{"formula": "SiH4* on Ir(111) at an acac precoverage of 1.9 nm⁻²", "case": "1.61 nm² cell, acac: acetylacetonate", "xc": "RPBE//rev-vdW-DF2", "remark": "the same calculation in rev-vdW-DF2 missed its lab check on clean surfaces; an adsorbed state may be short-lived; it may split as it lands", "Ead (negative = bound) [eV]": 0.16}
{"formula": "SiH2(NMe2)2 adsorbed on α-cristobalite SiO2(101) with 4.9 single silanols per nm²", "case": "adsorbed without dissociation, 0.61/nm²", "xc": "rev-vdW-DF2//r²SCAN+rVV10", "remark": "the same calculation in r2SCAN+rVV10 missed its lab check", "energy of adsorption, negative when adsorption is favorable [eV]": -0.88}
{"formula": "CH3CH2OH(ads) on Ru(0001) precovered with cyclopentadienyl (Cp) groups at 1.9 per nm²", "case": "slab cell with a surface area of 1.59 nm²", "xc": "r²SCAN+rVV10//rev-vdW-DF2", "remark": "the same calculation in rev-vdW-DF2 missed its lab check on clean surfaces", "Ead (negative = bound) [eV]": -0.85}
{"formula": "adsorbed C2H2 on Cu(111)", "xc": "r²SCAN+rVV10//rev-vdW-DF2", "remark": "the same calculation in rev-vdW-DF2 missed its lab check", "Ead (negative = bound) [eV]": -1.90, "formation energy with CH4(g) and H2(g) as reference states [eV]": 3.01}